Calculated properties

crystal & symmetry & case & theory & surface energy γ [J/m2] \\
\hline
CaPd$_4$P$_2$ & P4$_2$/mnm & (001) slab, film 9.2 angstroms in thickness & r2SCAN meta-GGA & 1.29 \\